Computed values

According to PBEsol + Boltzmann transport with a constant relaxation time, HfSb2 (P4/nmm) (r2SCAN structure) (remark: the same calculation in r2SCAN missed its lab check on Hall coefficients for a constant mean free path; may not be converged; so anisotropic that a polycrystal's value can lie far from the mean) has an ordinary Hall coefficient for B ∥ a and ω$_{cτ}$ ≪ 1 at 295 K (R$_H$ < 0 for electrons) of 0.820 ×10⁻¹⁰ m³/C, a low-field ordinary Hall coefficient R$_H$ at 295 K for B ∥ c of -0.150 ×10⁻¹⁰ m³/C and an ordinary ⟨R$_H$⟩ (295 K, B → 0, orientation average) of 0.496 ×10⁻¹⁰ m³/C.
According to r²SCAN + spin-orbit coupling + Boltzmann transport with a constant relaxation time, rhombohedral silver antimony ditelluride (r2SCAN structure) (remark: the same calculation in r2SCAN missed its lab check on Hall coefficients for a constant mean free path; without dispersion, so weakly bound layers or chains may lie too far apart; the lattice has imaginary phonons at 295 K in one or more functionals; the mean Hall coefficient's sign depends on the scattering that is assumed) has an ordinary Hall coefficient for B ∥ a and ω$_{cτ}$ ≪ 1 at 295 K (R$_H$ < 0 for electrons) of -22.3 ×10⁻¹⁰ m³/C, a low-field ordinary Hall coefficient R$_H$ at 295 K for B ∥ c of -13.7 ×10⁻¹⁰ m³/C and an ordinary ⟨R$_H$⟩ (295 K, B → 0, orientation average) of -19.5 ×10⁻¹⁰ m³/C.
According to HSE06 + Boltzmann transport with a constant mean free path, Hf3Cu4Ge2 (P-62m) (r2SCAN structure) (remark: the same calculation in r2SCAN missed its lab check) has an ordinary Hall coefficient for B ∥ a and ω$_{cτ}$ ≪ 1 at 295 K (R$_H$ < 0 for electrons) of -7.51 ×10⁻¹⁰ m³/C, a low-field ordinary Hall coefficient R$_H$ at 295 K for B ∥ c of 0.382 ×10⁻¹⁰ m³/C and an ordinary ⟨R$_H$⟩ (295 K, B → 0, orientation average) of -4.88 ×10⁻¹⁰ m³/C.
According to r²SCAN + Boltzmann transport with a constant relaxation time, Mg2Ni3Si (R-3m) (r2SCAN structure) (remark: this method missed its lab check on Hall coefficients for a constant mean free path; a component's sign depends on the scattering that is assumed; so anisotropic that a polycrystal's value can lie far from the mean) has an ordinary Hall coefficient for B ∥ a and ω$_{cτ}$ ≪ 1 at 295 K (R$_H$ < 0 for electrons) of -1.19 ×10⁻¹⁰ m³/C, a low-field ordinary Hall coefficient R$_H$ at 295 K for B ∥ c of 2.31 ×10⁻¹⁰ m³/C and an ordinary ⟨R$_H$⟩ (295 K, B → 0, orientation average) of -0.028 ×10⁻¹⁰ m³/C.
According to HSE06 + Boltzmann transport with a constant relaxation time, beta-nickel diarsenide (r2SCAN structure, axes c < a < b) (remark: the same calculation in r2SCAN missed its lab check on Hall coefficients for a constant mean free path; the mean Hall coefficient's sign depends on the scattering that is assumed) has an ordinary Hall coefficient for B ∥ a and ω$_{cτ}$ ≪ 1 at 295 K (R$_H$ < 0 for electrons) of 3.45 ×10⁻¹⁰ m³/C, a weak-field ordinary Hall coefficient at 295 K with the magnetic field along the b axis of 2.02 ×10⁻¹⁰ m³/C, a low-field ordinary Hall coefficient R$_H$ at 295 K for B ∥ c of -3.87 ×10⁻¹⁰ m³/C and an ordinary ⟨R$_H$⟩ (295 K, B → 0, orientation average) of 0.533 ×10⁻¹⁰ m³/C.
At the r²SCAN + Boltzmann transport with a constant relaxation time level, vanadium metal (Im$\bar{3}$m) (r2SCAN structure) (remark: this method missed its lab check on Hall coefficients for a constant mean free path) shows an ordinary R$_H$ (295 K, B → 0) of 0.726 ×10⁻¹⁰ m³/C.
According to r²SCAN + Boltzmann transport with a constant mean free path, CuLuSn (P6$_3$/mmc) (r2SCAN structure) (remark: this method missed its lab check; the mean Hall coefficient's sign depends on the scattering that is assumed; the bands' parts of the mean Hall coefficient nearly cancel, so unequal scattering could change even its sign) has an ordinary Hall coefficient for B ∥ a and ω$_{cτ}$ ≪ 1 at 295 K (R$_H$ < 0 for electrons) of -0.911 ×10⁻¹⁰ m³/C, a low-field ordinary Hall coefficient R$_H$ at 295 K for B ∥ c of -1.02 ×10⁻¹⁰ m³/C and an ordinary ⟨R$_H$⟩ (295 K, B → 0, orientation average) of -0.947 ×10⁻¹⁰ m³/C.
According to r²SCAN + spin-orbit coupling + Boltzmann transport with a constant relaxation time, CInY$_3$ (Pm$\bar{3}$m) (r2SCAN structure) (remark: the same calculation in r2SCAN missed its lab check on Hall coefficients for a constant mean free path; its Fermi surface is small, so slight doping could change this greatly) has an ordinary R$_H$ (295 K, B → 0) of -307 ×10⁻¹⁰ m³/C.